Simulation summary

tetragonal InAsO$_4$ (space group I$\bar{4}$, #82) was studied in DFT-r2SCAN, where its mean electron effective mass equals 0.52 m_e. Within DFT-r2SCAN, hexagonal KNbS$_2$ (space group P6$_3$/mmc, #194) is found to have a mean electron effective mass of 0.86 m_e. Within DFT-r2SCAN, hexagonal Sr$_2$CuZn$_2$P$_3$ (space group P6$_3$/mmc, #194) is found to have a mean electron effective mass of 0.56 m_e. tetragonal ordered Sr$_{0.5}$Ca$_{0.5}$Cu$_2$O$_2$ (space group I$\bar{4}$m2, #119) was studied in DFT-r2SCAN, where its mean electron effective mass equals 0.37 m_e. Within DFT-r2SCAN, NbO2Cl (space group P21/m) is found to have a mean electron effective mass of 0.79 m_e. Within DFT-r2SCAN, monoclinic ordered Sr$_{1.25}$Ca$_{0.75}$Si (space group Pm, #6) is found to have a mean electron effective mass of 0.27 m_e. Within DFT-r2SCAN, trigonal Tl$_2$WO$_4$ (space group P$\bar{3}$m1, #164) is found to have a mean electron effective mass of 1.12 m_e. Within r2SCAN+rVV10, K2Pt3Te4 (space group Fmmm) is found to have a mean electron effective mass of 0.53 m_e. orthorhombic KCu$_2$NbS$_4$ (space group Ama2, #40) was studied in r2SCAN+rVV10, where its mean electron effective mass equals 2.45 m_e. K2NiF4-type Ba$_2$ZrS$_4$ was studied in DFT-r2SCAN, where its mean electron effective mass equals 0.30 m_e. Si7AsH7 (space group Pm) was studied in r2SCAN+rVV10, where its mean electron effective mass equals 0.38 m_e. monoclinic CuSe$_2$Cl (space group P2$_1$/c, #14) was studied in r2SCAN+rVV10, where its mean electron effective mass equals 0.94 m_e. tetragonal Ba$_3$O$_2$(O$_2$) (space group I4/mmm, #139) was studied in DFT-r2SCAN, where its mean electron effective mass equals 0.65 m_e. β-GaSe (space group P6$_3$/mmc, #194) was studied in r2SCAN+rVV10, where its mean electron effective mass equals 0.33 m_e. As measured, GaSe (P63/mmc) has an electron mass of 1.6 m_e (hexagonal, along c). trigonal BiSI (space group P3m1, #156) was studied in r2SCAN+rVV10, where its mean electron effective mass equals 1.41 m_e. Within r2SCAN+rVV10, MgSc$_2$Se$_4$ spinel is found to have a mean electron effective mass of 0.57 m_e. Within DFT-r2SCAN, SiI (space group P63/mmc) is found to have a mean electron effective mass of 0.33 m_e. triclinic Si$_{12}$O$_{23}$ (space group P1, #1) was studied in DFT-r2SCAN, where its mean electron effective mass equals 0.79 m_e. Within r2SCAN+D4, trigonal GaSeI (space group P3m1, #156) is found to have a mean electron effective mass of 0.17 m_e. Within r2SCAN+rVV10, orthorhombic CrSeCl (space group Pmma, #51) is found to have a mean electron effective mass of 0.31 m_e. Within DFT-r2SCAN, orthorhombic Ta$_2$NbN$_3$S$_3$ (space group Pmmn, #59) is found to have a mean electron effective mass of 0.59 m_e. Within DFT-r2SCAN, tetragonal MgGa$_2$GeN$_4$ (space group I$\bar{4}$2m, #121) is found to have a mean electron effective mass of 0.22 m_e. MnGeP$_2$ chalcopyrite was studied in r2SCAN+rVV10, where its mean electron effective mass equals 0.73 m_e. Within r2SCAN+rVV10, monoclinic CuTe$_2$I (space group P2$_1$/c, #14) is found to have a mean electron effective mass of 1.14 m_e.